Simulation summary

Mg2Hg3OTe4 (space group R3m, #160) by DFT-PBEsol (remark: without LO-TO splitting) → highest phonon wavenumber at q = 0 (without LO–TO splitting) 396 cm^-1
LiCa2SbO (space group P4/mmm) by MACE-MPA-0 (machine-learned potential) (remark: without LO-TO splitting) → highest phonon wavenumber at q = 0 (without LO–TO splitting) 311 cm^-1
dibarium nitride (Ba2N) (space group P4/nmm, #129) by DFT-PBEsol (remark: without LO-TO splitting) → highest phonon wavenumber at q = 0 (without LO–TO splitting) 495 cm^-1
sodium tetrafluoroaurate(III) (NaAuF4) (space group I4/mcm, #140) by DFT (LDA) (remark: without LO-TO splitting) → highest phonon wavenumber at q = 0 (without LO–TO splitting) 585 cm^-1